Si, Zn–Co defect pair (Zn_Si–Co_i), charge -1, spin 1, about C3v symmetry, nucleus: Si with 4 Si at 2.34 to 2.39 Å and 1 Co at 2.48 Å, 2.48 Å from the atom with the most spin, mean of 3 alike by DD-PBE0 on HSE06 geometries => Voronoi spin population of the atom 0.013 electrons
4H-SiC, C–F defect pair (CSi–FC), 4H polytype, charge +2, spin 1/2, on the hexagonal site of Si and the quasi-cubic site of C, about Cs symmetry, nucleus: C with 1 C at 1.56 Å and 3 Si at 1.92 to 1.94 Å, 1.56 Å from the atom with the most spin, mean of 2 alike by r2SCAN on HSE06 geometries => Voronoi spin population of the atom 0.011 electrons
zincblende SiGe (#216), Ag replacing Si (AgSi), an ordered alloy, charge +1, spin 1, about Cs symmetry, nucleus: Ge with 4 Si at 2.40 Å, 3.84 Å from the atom with the most spin, mean of 2 alike by r2SCAN on HSE06 geometries => Voronoi spin population of the atom 0.034 electrons
β-Ga2O3 (C2/m), Ge on Ga's site next to Zn on Ga's site, charge +1, spin 1/2, on the Ga site with 4 O at a mean 1.84 Å and the Ga site with 4 O at a mean 1.84 Å, about C1 symmetry, nucleus: Ga with 6 O at 1.93 to 2.07 Å, 2.03 Å from the atom with the most spin by HSE06 hybrid DFT => Voronoi spin population of the atom -0.005 electrons, s contribution to the site's PAW-sphere spin magnetisation -0.003 electrons, p-orbital spin population in the atom's PAW sphere -0.005 electrons